formula; symmetry; system; theory; bulk modulus K [GPa]
MgGeSbAs; I212121; 1 + 1 superlattice; PET-MAD-S 1.6 (machine-learned potential); 48
TiNbIr2SiGe; P-6m2; 2 + 2 superlattice; PET-OMat-S (machine-learned potential); 209
PdAuIn3; P2/m; 1 + 1 superlattice; PET-OMat-S (machine-learned potential); 69
tetragonal AgFePd2; P4/mmm, #123; -; EAM (force field); 153
HfNbCr4; F-43m; -; DFT-PBEsol; 226
Co2Al2SiGe; P4/nmm; 2 + 2 superlattice; PET-OMat-S (machine-learned potential); 135
tetragonal AsGa2In2P2Sb; P-4, #81; 2/2 superlattice; SevenNet-0 (machine-learned potential); 50
tetragonal AsCa2PPbSn; P4mm, #99; 1/1 superlattice; DFT (LDA); 50